Calculated properties

Task: estimate the r2SCAN+rVV10 result for the reaction O-H* + MoOCl4 → O-MoOCl3* + HCl on α-cristobalite SiO2(101) with 4.9 Q³ silanols per nm² (1.63 nm² cell).
Answer: length of the new Mo-O bond in the product 1.87 Å

Q: What does r2SCAN+rVV10 give for the reaction Mo(cht)(CO)3 → Mo(cht)(CO)2* + CO (Mo(cht)(CO)3 = tricarbonyl(cycloheptatriene)molybdenum) on OH-terminated amorphous TiO2 (4.1 OH nm⁻²) (1.46 nm² cell) (remark: one patch of a glass that a learned potential made)?
A: The length of the new Mo-O bond in the product is 2.23 Å.